DFT-PBEsol gives Ge substituting for As (site 2 of 5) in GaAl4As5 (space group R3m) (1 in 15) a substitution energy E_sub of 1.81 eV.